ordered PbS0.625Se0.375 in P2/m, substitutional Te on the Se site (site 1 of 2), substitution level 1/6 | GGA-PBEsol | ΔE_sub 0.57 eV
ZnMoO4 in P2/c, Si substituting for Mo, 1 in 4 | r²SCAN (remark: doubtful: two programs disagree under PBEsol) | ΔE_sub 2.48 eV
BaCuSn in P-6m2, substitutional Ag on the Cu site, substitution level 1/8 | GGA-PBEsol | ΔE_sub -0.27 eV
ordered In0.6Ga0.4As0.4Sb0.6 in R3m, substitutional N on the As site (next to 4 In), substitution level 1/8 | r²SCAN | ΔE_sub 1.94 eV
ordered CdGe0.5Si0.5P2 in I-4, substitutional Sn on the P site, substitution level 1/20 | r²SCAN | ΔE_sub 1.85 eV
2H-YCuO2 in P63/mmc, Br substituting for O, 1 in 16 | vdW-DF2 (remark: doubtful: it includes the strain energy of another functional's geometry) | ΔE_sub 4.72 eV
Ta3Sn in Pm-3n, substitutional La on the Ta site, substitution level 1/24 | HSE | ΔE_sub 2.41 eV
beta-TeO3, substitutional In on the Te site, substitution level 1/8 | r²SCAN (remark: doubtful) | ΔE_sub 4.04 eV
Zr2Nb3Fe in R-3m, Mo substituting for Fe, 1 in 4 | GGA-PBEsol | ΔE_sub 0.18 eV
Cu3AsS4 in I-42m, Se substituting for As, 1 in 4 | N12 (remark: doubtful: it includes the strain energy of another functional's geometry) | ΔE_sub 1.70 eV
ordered CuGa0.5Al0.5O2 in P-3m1, substitutional Si on the Ga site, substitution level 1/4 | vdW-DF | ΔE_sub -0.29 eV
Hf3Ir2Au3 in P-62m, substitutional Pd on the Au site, substitution level 1/9 | PET-OMAD-S (machine-learned potential) | ΔE_sub -0.23 eV
CsCl-type CoSi in Pm-3m, Re substituting for Co, 1 in 16 | OFR2 (remark: doubtful: it includes the strain energy of another functional's geometry) | ΔE_sub 0.71 eV
ZrNi4In in F-43m, Cd substituting for In, 1 in 4 | GGA-PBEsol | ΔE_sub 0.15 eV
YbB2 in P6/mmm, substitutional O on the B site, substitution level 1/36 | MS-PBEl (remark: doubtful: it includes the strain energy of another functional's geometry) | ΔE_sub -3.49 eV
Nb2AlC MAX phase, substitutional Pb on the Al site, substitution level 1/8 | r²SCAN | ΔE_sub 1.24 eV
AgSbS2 in Pnma, substitutional Pb on the Sb site, substitution level 1/8 | LDA (remark: doubtful: it includes the strain energy of another functional's geometry) | ΔE_sub 0.23 eV
Cd3HgZn2S6 in P3m1, substitutional In on the Cd site (site 1 of 3), substitution level 1/12 | GGA-PBEsol | ΔE_sub 0.85 eV
half-Heusler ZrPdGe, substitutional Sc on the Zr site, substitution level 1/8 | HSE (remark: doubtful: it includes the strain energy of another functional's geometry) | ΔE_sub 0.24 eV
MgZn5S4Se2 in P3m1, substitutional Cl on the Se site (next to 3 Mg and 1 Zn), substitution level 1/6 | HSE (remark: doubtful: it includes the strain energy of another functional's geometry) | ΔE_sub 1.35 eV
Pt2Cu3 in P42/m, Ga substituting for Pt, 1 in 12 | OFR2 (remark: doubtful: it includes the strain energy of another functional's geometry) | ΔE_sub -0.86 eV
Ru2Ge3 in P-4c2, S substituting for Ge (5-fold site), 1 in 24 | r²SCAN | ΔE_sub 1.49 eV
La3Fe2Sn7 in P2/m, substitutional Y on the La site (next to 4 Fe and 10 Sn), substitution level 1/6 | GGA-PBEsol | ΔE_sub 0.45 eV
Hf5PtZn4 in P4/mmm, substitutional Al on the Zn site (next to 8 Hf, 1 Pt and 5 Zn), substitution level 1/16 | r²SCAN | ΔE_sub -0.08 eV
BaIrCu in C2/m, substitutional Ca on the Ba site, substitution level 1/12 | HSE | ΔE_sub -0.13 eV
Sc5Ru4Rh in P4/mmm, substitutional Nb on the Sc site (site 2 of 3), substitution level 1/20 | r2SCAN+SOC | ΔE_sub -0.54 eV
LiH2OCl in Pmma, substitutional N on the O site, substitution level 1/8 | BEEF-vdW (remark: doubtful: it includes the strain energy of another functional's geometry) | ΔE_sub 4.32 eV
Ca3Ga2Ge4 in C2/m, substitutional In on the Ge site (next to 1 Ga and 2 Ge), substitution level 1/12 | optPBE-vdW (remark: doubtful: it includes the strain energy of another functional's geometry) | ΔE_sub 0.41 eV
SrGa4O7 in C2/c, substitutional Sc on the Ga site (site 2 of 2), substitution level 1/8 | HSE | ΔE_sub -3.58 eV
Ba3Pd7In2 in C2/m, substitutional Zn on the In site, substitution level 1/6 | HSE (remark: doubtful: it includes the strain energy of another functional's geometry) | ΔE_sub 0.04 eV
Cu2AlBSe4 in I-4, substitutional Ge on the B site, substitution level 1/4 | HSE (remark: doubtful: it includes the strain energy of another functional's geometry) | ΔE_sub 0.90 eV
MoRu2Ni in P4/mmm, Co substituting for Ru, 1 in 16 | GGA-PBEsol | ΔE_sub 0.07 eV